Relaxed structures from a DFT study of interstitial Cu at the Ga core of the 30° Shockley partial in GaSb (F-43m)

They can include metastable forms and reference structures, such as a clean host or a free molecule. Learned potentials proposed many of the starting structures, and made any amorphous part.

The defect in the dipole's cell (CuGa288Sb288, charge +3), relaxed in r2SCAN:
577
Lattice="23.1983 -21.2788 1.0439 21.9976 21.2788 -0.9209 0 0 17.3492" pbc="T T T"
Sb 13.515 10.179 -0.386
Ga 31.073 11.068 -0.314
Sb 18.6 6.64 -0.199
Sb 26.124 6.63 -0.168
Ga 21.109 7.513 -0.166
Ga 28.62 7.508 -0.224
Sb 21.082 10.171 -0.179
Sb 28.589 10.16 -0.23
Ga 16.04 11.049 -0.249
Ga 23.587 11.049 -0.176
Sb 16.072 13.717 -0.216
Ga 26.089 14.592 -0.17
Sb 23.703 3.089 -0.079
Ga 18.667 3.985 -0.126
Ga 26.196 3.977 -0.11
Sb 23.59 13.708 -0.137
Ga 18.593 14.596 -0.146
Sb 26.118 17.249 -0.088
Sb 18.658 17.257 -0.051
Ga 21.179 18.159 -0.031
Ga 23.826 0.435 0.053
Ga 16.458 0.452 0.061
Sb 14.014 -0.479 0.152
Ga 14.034 -3.142 0.307
Ga 29.053 -3.087 0.251
Sb 31.69 -7.497 0.436
Sb 34.193 -3.893 0.379
Ga 11.608 -6.824 0.503
Sb 11.624 -4.21 0.509
Sb 9.076 -7.579 0.638
Ga 34.229 -6.627 0.564
Ga 6.606 -3.126 0.769
Ga 36.84 -3.051 0.945
Sb 6.65 -0.448 0.933
Ga 4.215 0.487 1.048
Sb 44.594 -0.452 1.188
Ga 42.119 0.46 1.259
Sb 4.568 3.127 1.307
Sb 37.085 -0.359 1.439
Ga 7.123 3.994 1.374
Cu 34.792 -1.538 1.529
Sb 7.18 6.655 1.482
Ga 37.317 4.048 1.623
Sb 37.356 6.688 1.665
Ga 9.716 7.499 1.695
Sb 12.357 3.047 1.832
Sb 34.832 3.201 1.811
Ga 32.361 7.567 1.8
Sb 32.34 10.205 1.826
Ga 12.256 11.08 1.759
Ga 14.863 3.977 1.95
Sb 14.807 6.637 1.864
Sb 29.885 6.639 1.936
Sb 17.308 10.177 1.934
Ga 27.336 11.041 1.946
Sb 10.364 -0.671 2.004
Ga 29.941 3.983 2.003
Sb 22.368 6.63 2.012
Ga 17.324 7.516 1.955
Ga 24.868 7.508 2.002
Sb 24.837 10.163 1.989
Ga 19.822 11.053 1.986
Sb 19.839 13.715 2.027
Sb 27.328 13.693 1.98
Ga 22.348 14.599 2.041
Sb 32.453 -0.437 2.119
Sb 19.937 3.095 2.067
Sb 27.457 3.095 2.064
Ga 22.438 3.974 2.076
Sb 22.401 17.259 2.134
Ga 24.907 18.156 2.107
Sb 25.131 -0.45 2.212
Ga 20.092 0.445 2.243
Ga 27.621 0.443 2.165
Sb 17.605 -0.447 2.29
Ga 12.732 0.441 2.265
Sb 20.265 -18.156 2.389
Ga 22.77 -17.259 2.351
Sb 22.837 -14.604 2.439
Ga 25.348 -13.72 2.446
Ga 22.832 -6.639 2.445
Sb 22.768 -3.982 2.373
Ga 17.751 -3.101 2.398
Ga 25.27 -3.103 2.377
Ga 17.851 -13.709 2.501
Sb 17.854 -11.058 2.528
Sb 25.371 -11.062 2.48
Ga 20.353 -10.175 2.48
Ga 27.886 -10.187 2.525
Sb 20.33 -7.52 2.461
Sb 27.874 -7.526 2.497
Ga 15.313 -6.659 2.54
Sb 15.27 -4.004 2.484
Sb 30.323 -3.988 2.471
Ga 32.834 -3.111 2.545
Ga 30.391 -6.65 2.584
Ga 10.335 -3.26 2.615
Sb 32.94 -11.098 2.69
Ga 12.849 -10.218 2.664
Sb 12.833 -7.577 2.695
Ga 34.809 0.723 2.735
Sb 35.49 -7.514 2.769
Ga 7.823 -6.711 2.823
Sb 7.838 -4.067 2.884
Ga 38.022 -6.668 2.991
Ga 8.11 0.458 2.993
Sb 38.077 -4.005 3.1
Ga 40.621 -3.125 3.173
Sb 3.051 -0.454 3.22
Ga 0.579 0.462 3.292
Sb 40.895 -0.469 3.417
Sb 8.431 3.073 3.53
Ga 38.449 0.44 3.627
Sb 38.545 3.119 3.754
Ga 10.998 3.886 3.925
Sb 10.993 6.576 3.896
Ga 36.115 7.56 3.852
Ga 33.636 4.165 3.978
Sb 33.594 6.773 3.976
Ga 13.512 7.497 4.008
Sb 13.516 10.176 3.957
Ga 31.091 11.058 4.02
Sb 18.593 6.633 4.14
Ga 28.63 7.521 4.109
Sb 28.595 10.173 4.104
Ga 16.038 11.054 4.093
Sb 16.064 13.722 4.133
Sb 16.146 3.093 4.162
Sb 31.213 3.099 4.155
Ga 18.66 3.976 4.215
Ga 26.198 3.976 4.228
Sb 26.135 6.631 4.167
Ga 21.103 7.511 4.172
Sb 21.082 10.17 4.157
Ga 23.588 11.052 4.161
Sb 23.6 13.713 4.198
Ga 18.585 14.596 4.2
Ga 26.104 14.598 4.165
Sb 26.155 17.259 4.245
Sb 23.708 3.092 4.255
Sb 18.643 17.257 4.304
Ga 21.161 18.155 4.316
Sb 28.814 -0.452 4.385
Sb 21.39 -0.446 4.397
Ga 16.289 0.447 4.429
Ga 23.876 0.44 4.372
Ga 31.287 0.427 4.375
Sb 24.001 -18.155 4.516
Ga 26.523 -17.255 4.527
Ga 21.507 -3.1 4.532
Sb 13.788 -0.474 4.545
Ga 19.036 -17.258 4.578
Sb 26.597 -14.599 4.62
Ga 21.59 -13.716 4.615
Sb 21.603 -11.059 4.647
Ga 24.11 -10.179 4.644
Sb 24.09 -7.521 4.624
Ga 19.077 -6.642 4.631
Sb 19.016 -3.988 4.564
Sb 26.542 -3.991 4.568
Ga 14.007 -3.123 4.647
Ga 29.049 -3.097 4.617
Sb 19.09 -14.603 4.655
Ga 29.122 -13.722 4.684
Sb 29.156 -11.058 4.708
Ga 16.607 -10.18 4.706
Sb 16.583 -7.53 4.694
Ga 26.601 -6.648 4.652
Sb 14.12 -11.085 4.799
Ga 31.682 -10.184 4.832
Sb 31.695 -7.505 4.777
Ga 11.546 -6.649 4.848
Sb 34.247 -3.893 4.777
Ga 34.214 -6.581 4.887
Sb 11.52 -3.979 4.861
Sb 9.07 -7.572 4.975
Ga 6.667 -3.139 5.099
Sb 6.916 -0.473 5.209
Ga 34.893 0.699 5.246
Ga 36.814 -3.092 5.26
Ga 4.418 0.459 5.338
Sb 44.517 -0.455 5.561
Sb 4.596 3.116 5.634
Sb 37.169 -0.476 5.74
Ga 42.041 0.455 5.651
Ga 7.138 3.985 5.693
Sb 7.191 6.649 5.807
Ga 37.346 4.077 5.937
Sb 37.366 6.71 6.005
Ga 9.723 7.499 6.026
Sb 34.875 3.211 6.082
Ga 12.253 11.092 6.097
Sb 12.318 3.029 6.189
Sb 14.795 6.62 6.208
Ga 32.356 7.573 6.18
Sb 32.339 10.21 6.182
Ga 14.843 3.953 6.295
Ga 29.935 3.99 6.304
Sb 22.37 6.63 6.346
Sb 29.879 6.644 6.272
Ga 17.315 7.505 6.294
Ga 24.871 7.507 6.333
Sb 17.305 10.168 6.27
Sb 24.836 10.162 6.325
Ga 19.821 11.046 6.323
Ga 27.335 11.036 6.285
Sb 27.323 13.688 6.324
Sb 32.753 -0.392 6.448
Sb 19.942 3.096 6.402
Sb 27.453 3.093 6.402
Ga 22.442 3.975 6.412
Sb 19.843 13.708 6.361
Ga 22.352 14.597 6.374
Ga 24.918 18.161 6.431
Ga 20.119 0.445 6.539
Ga 27.574 0.439 6.545
Sb 22.412 17.257 6.462
Sb 17.64 -0.451 6.56
Sb 25.095 -0.453 6.574
Sb 20.254 -18.159 6.736
Ga 22.761 -17.257 6.694
Sb 22.764 -3.984 6.715
Ga 17.753 -3.105 6.721
Ga 25.266 -3.106 6.717
Sb 22.832 -14.602 6.779
Ga 17.86 -13.698 6.836
Ga 25.343 -13.712 6.787
Sb 25.372 -11.054 6.817
Ga 20.356 -10.171 6.821
Sb 20.327 -7.517 6.805
Sb 27.886 -7.514 6.834
Ga 22.829 -6.64 6.787
Sb 15.273 -4.009 6.803
Sb 30.372 -3.96 6.811
Ga 12.567 0.425 6.764
Sb 17.857 -11.049 6.869
Ga 27.889 -10.177 6.865
Ga 15.32 -6.663 6.864
Ga 30.404 -6.627 6.916
Ga 32.887 -3.033 6.863
Sb 32.942 -11.1 7.026
Ga 12.849 -10.222 6.965
Sb 12.837 -7.581 6.959
Sb 35.472 -7.506 7.094
Ga 10.305 -3.255 7.139
Ga 7.817 -6.721 7.167
Ga 38.001 -6.658 7.339
Sb 7.814 -4.081 7.258
Sb 38.047 -3.993 7.452
Ga 40.588 -3.114 7.521
Sb 3.11 -0.447 7.482
Ga 7.938 0.484 7.498
Ga 0.635 0.463 7.571
Sb 10.289 -0.664 7.751
Sb 40.77 -0.45 7.808
Sb 8.393 3.095 7.887
Ga 38.287 0.492 7.977
Sb 38.515 3.149 8.099
Sb 10.982 6.583 8.238
Ga 36.109 7.574 8.191
Ga 10.976 3.898 8.275
Ga 33.638 4.018 8.304
Sb 33.625 6.672 8.307
Ga 13.506 7.501 8.346
Sb 13.514 10.179 8.291
Ga 28.62 7.508 8.449
Sb 28.589 10.16 8.443
Ga 16.039 11.05 8.428
Ga 31.074 11.067 8.358
Sb 16.165 3.09 8.498
Sb 31.172 3.128 8.484
Ga 18.667 3.985 8.549
Sb 18.6 6.64 8.477
Sb 26.125 6.629 8.505
Ga 21.109 7.513 8.509
Sb 21.082 10.171 8.496
Ga 23.587 11.049 8.498
Sb 16.069 13.716 8.461
Sb 23.59 13.708 8.538
Ga 18.59 14.595 8.529
Ga 26.09 14.591 8.504
Ga 31.388 0.488 8.571
Sb 23.703 3.09 8.594
Ga 26.196 3.976 8.565
Sb 26.119 17.249 8.588
Sb 18.658 17.256 8.624
Ga 21.179 18.157 8.644
Sb 21.337 -0.446 8.746
Sb 28.903 -0.444 8.686
Ga 23.826 0.436 8.723
Ga 16.458 0.452 8.735
Sb 24.014 -18.155 8.845
Sb 14.015 -0.479 8.826
Ga 19.022 -17.26 8.922
Ga 26.534 -17.258 8.852
Sb 26.603 -14.601 8.948
Sb 19 -3.983 8.903
Sb 26.55 -3.983 8.902
Ga 21.494 -3.099 8.869
Ga 29.059 -3.094 8.939
Sb 19.084 -14.604 8.996
Ga 21.586 -13.717 8.955
Ga 29.129 -13.732 9.014
Sb 21.606 -11.06 8.986
Sb 29.158 -11.065 9.042
Ga 16.595 -10.181 9.046
Ga 24.112 -10.177 8.983
Sb 16.567 -7.528 9.036
Sb 24.097 -7.519 8.96
Ga 19.062 -6.639 8.971
Ga 26.607 -6.641 8.986
Ga 14.034 -3.141 8.981
Sb 14.096 -11.058 9.138
Sb 31.691 -7.504 9.113
Sb 34.228 -3.884 9.112
Ga 31.681 -10.183 9.166
Ga 11.608 -6.824 9.176
Ga 34.207 -6.571 9.219
Sb 11.624 -4.211 9.183
Sb 9.077 -7.579 9.311
Ga 6.607 -3.126 9.444
Ga 36.77 -3.039 9.609
Sb 6.652 -0.448 9.607
Ga 4.217 0.487 9.723
Sb 44.598 -0.454 9.861
Ga 42.123 0.452 9.933
Sb 4.569 3.127 9.982
Ga 7.124 3.994 10.049
Sb 36.935 -0.395 10.098
Sb 7.18 6.655 10.156
Ga 37.318 4.064 10.304
Sb 37.357 6.701 10.342
Ga 9.716 7.501 10.37
Ga 12.253 11.093 10.432
Sb 12.357 3.048 10.507
Sb 34.833 3.224 10.501
Sb 14.807 6.638 10.539
Ga 32.358 7.571 10.474
Sb 32.339 10.209 10.5
Ga 14.863 3.978 10.625
Sb 29.883 6.643 10.609
Ga 17.324 7.518 10.631
Sb 17.307 10.179 10.61
Ga 27.337 11.041 10.62
Sb 10.364 -0.672 10.679
Sb 19.937 3.095 10.741
Sb 27.457 3.095 10.736
Ga 29.941 3.989 10.677
Sb 22.368 6.63 10.686
Ga 24.869 7.508 10.675
Sb 24.838 10.163 10.664
Ga 19.822 11.053 10.661
Sb 19.838 13.715 10.701
Sb 27.329 13.693 10.654
Ga 22.347 14.598 10.716
Sb 32.517 -0.434 10.804
Ga 27.614 0.441 10.838
Ga 22.438 3.974 10.75
Sb 22.4 17.258 10.809
Ga 24.906 18.156 10.782
Sb 25.124 -0.45 10.884
Ga 12.732 0.441 10.939
Ga 20.093 0.445 10.916
Ga 22.769 -17.26 11.026
Sb 22.765 -3.982 11.046
Ga 25.266 -3.103 11.047
Sb 17.606 -0.446 10.964
Sb 20.267 -18.162 11.065
Sb 22.838 -14.605 11.114
Ga 25.348 -13.72 11.121
Sb 20.33 -7.518 11.136
Ga 22.831 -6.638 11.119
Sb 30.345 -3.979 11.148
Ga 17.752 -3.1 11.073
Ga 17.852 -13.702 11.177
Sb 17.856 -11.053 11.203
Sb 25.371 -11.062 11.154
Ga 20.354 -10.172 11.155
Ga 27.885 -10.185 11.199
Sb 27.875 -7.525 11.171
Ga 15.313 -6.658 11.215
Sb 15.27 -4.003 11.159
Ga 32.85 -3.053 11.196
Ga 12.848 -10.215 11.34
Ga 30.389 -6.64 11.251
Ga 10.335 -3.26 11.289
Ga 34.804 0.712 11.329
Sb 32.94 -11.098 11.363
Sb 12.833 -7.574 11.37
Sb 35.475 -7.504 11.42
Ga 7.824 -6.712 11.498
Sb 7.839 -4.068 11.559
Ga 38.006 -6.659 11.66
Ga 8.111 0.458 11.668
Sb 38.065 -3.995 11.75
Ga 40.611 -3.125 11.842
Sb 3.053 -0.454 11.894
Ga 0.582 0.461 11.964
Sb 40.89 -0.471 12.084
Ga 38.424 0.401 12.188
Sb 8.431 3.073 12.204
Sb 38.542 3.09 12.415
Ga 36.112 7.566 12.527
Ga 10.998 3.887 12.6
Sb 10.993 6.577 12.57
Sb 13.515 10.181 12.628
Ga 33.624 4.18 12.656
Sb 33.59 6.785 12.655
Ga 13.512 7.501 12.682
Ga 31.092 11.058 12.695
Sb 16.147 3.093 12.837
Sb 31.205 3.101 12.827
Sb 18.593 6.633 12.815
Sb 26.135 6.631 12.841
Ga 21.104 7.511 12.847
Ga 28.629 7.524 12.782
Sb 21.082 10.17 12.831
Sb 28.594 10.175 12.779
Ga 16.035 11.06 12.767
Ga 23.589 11.052 12.835
Sb 16.058 13.731 12.801
Ga 26.105 14.597 12.84
Sb 23.707 3.092 12.929
Ga 18.661 3.975 12.89
Ga 26.197 3.976 12.9
Sb 23.6 13.712 12.873
Ga 18.581 14.596 12.872
Sb 26.155 17.259 12.92
Ga 23.873 0.44 13.045
Ga 31.265 0.423 12.972
Sb 18.637 17.257 12.974
Ga 21.156 18.155 12.99
Sb 21.388 -0.446 13.071
Sb 28.799 -0.449 13.059
Ga 16.29 0.447 13.104
Sb 24.002 -18.155 13.19
Ga 19.024 -17.265 13.247
Ga 26.524 -17.255 13.201
Sb 19.016 -3.988 13.239
Sb 26.532 -3.992 13.239
Ga 21.507 -3.1 13.206
Sb 13.789 -0.474 13.22
Sb 19.088 -14.608 13.327
Sb 26.598 -14.599 13.294
Ga 21.588 -13.719 13.289
Sb 21.602 -11.061 13.322
Ga 24.109 -10.18 13.318
Sb 24.089 -7.523 13.298
Ga 19.077 -6.642 13.306
Ga 26.599 -6.649 13.324
Ga 14.008 -3.123 13.322
Ga 29.033 -3.095 13.27
Ga 29.122 -13.722 13.358
Sb 29.156 -11.057 13.381
Ga 16.606 -10.177 13.381
Sb 16.583 -7.528 13.369
Sb 31.693 -7.503 13.443
Sb 34.235 -3.882 13.431
Sb 14.12 -11.08 13.475
Ga 31.682 -10.181 13.503
Ga 11.546 -6.648 13.524
Ga 34.209 -6.568 13.542
Sb 11.52 -3.978 13.536
Sb 9.07 -7.572 13.651
Ga 6.668 -3.14 13.774
Ga 34.889 0.716 13.84
Ga 36.798 -3.083 13.91
Sb 6.915 -0.473 13.885
Ga 4.417 0.459 14.014
Sb 44.517 -0.455 14.231
Ga 42.042 0.455 14.31
Sb 4.596 3.116 14.309
Sb 37.163 -0.467 14.355
Ga 7.139 3.985 14.368
Sb 7.191 6.65 14.481
Ga 37.344 4.07 14.591
Sb 34.874 3.206 14.745
Sb 37.367 6.705 14.673
Ga 9.723 7.5 14.7
Ga 12.253 11.095 14.77
Sb 12.318 3.029 14.864
Sb 14.795 6.621 14.881
Sb 29.876 6.649 14.947
Ga 32.354 7.577 14.859
Sb 17.305 10.17 14.942
Sb 32.339 10.213 14.861
Ga 14.843 3.953 14.97
Ga 29.93 3.996 14.969
Sb 22.371 6.63 15.021
Ga 17.315 7.506 14.968
Ga 24.872 7.507 15.008
Sb 24.837 10.162 15
Ga 19.821 11.047 14.997
Ga 27.335 11.036 14.96
Sb 19.842 13.709 15.034
Sb 27.323 13.687 14.999
Ga 22.352 14.597 15.048
Sb 32.739 -0.37 15.068
Sb 19.943 3.096 15.077
Sb 27.45 3.096 15.076
Ga 22.442 3.974 15.087
Sb 22.41 17.258 15.135
Ga 24.917 18.161 15.105
Sb 17.64 -0.451 15.236
Ga 20.12 0.445 15.215
Ga 27.564 0.443 15.214
Sb 25.089 -0.453 15.25
Sb 20.253 -18.16 15.404
Ga 22.76 -17.257 15.367
Sb 22.762 -3.984 15.39
Ga 17.754 -3.105 15.397
Ga 25.263 -3.105 15.389
Ga 12.567 0.425 15.439
Sb 22.832 -14.602 15.453
Ga 17.859 -13.699 15.507
Ga 25.343 -13.712 15.461
Sb 17.857 -11.05 15.542
Sb 25.372 -11.054 15.491
Ga 20.355 -10.172 15.495
Ga 27.889 -10.177 15.538
Sb 20.327 -7.518 15.48
Sb 27.886 -7.515 15.508
Ga 15.32 -6.663 15.54
Ga 22.828 -6.64 15.461
Sb 15.273 -4.009 15.479
Sb 30.349 -3.959 15.468
Ga 32.844 -3.003 15.482
Ga 12.85 -10.221 15.642
Sb 12.837 -7.58 15.635
Ga 30.404 -6.625 15.58
Sb 32.942 -11.098 15.698
Sb 35.473 -7.498 15.752
Ga 7.817 -6.721 15.843
Ga 10.305 -3.255 15.814
Sb 7.815 -4.081 15.933
Ga 38.001 -6.654 16.015
Sb 38.039 -3.982 16.102
Ga 40.589 -3.113 16.195
Sb 3.107 -0.447 16.157
Ga 0.631 0.464 16.245
Ga 7.938 0.484 16.173
Sb 10.289 -0.664 16.426
Sb 40.785 -0.45 16.474
Ga 38.307 0.497 16.551
Sb 8.393 3.095 16.561
Sb 38.514 3.149 16.759
Ga 10.976 3.898 16.949
Sb 10.982 6.583 16.912
Ga 36.112 7.567 16.861
Ga 33.637 4.011 16.96
Sb 33.627 6.667 16.983
Ga 13.506 7.5 17.019
Ga 31.383 0.498 17.183
Sb 16.165 3.09 17.172
Sb 31.168 3.137 17.151
Sb 21.337 -0.446 17.424
Sb 28.9 -0.438 17.355
Sb 24.013 -18.154 17.518
Ga 26.534 -17.257 17.526
Ga 21.495 -3.1 17.546
Ga 19.024 -17.261 17.59
Sb 26.604 -14.6 17.622
Ga 21.585 -13.718 17.629
Sb 24.097 -7.519 17.635
Ga 19.062 -6.64 17.646
Sb 19.001 -3.984 17.579
Sb 26.547 -3.983 17.577
Sb 19.083 -14.604 17.667
Ga 29.131 -13.73 17.688
Sb 21.606 -11.06 17.66
Sb 29.16 -11.061 17.717
Ga 16.595 -10.183 17.72
Ga 24.112 -10.177 17.657
Sb 16.566 -7.53 17.71
Ga 26.608 -6.642 17.66
Sb 14.097 -11.063 17.813
Ga 31.685 -10.182 17.84
